Simulation summary

Formula; Symmetry; Method; Mass per unit volume [g cm⁻³]; Energy relative to competing phases [meV per atom]; Cohesive energy of the solid [eV/atom]
RbAl4Sb3Te2; P-4m2, no. 115; r2SCAN+rVV10; 4.32; 25; 3.42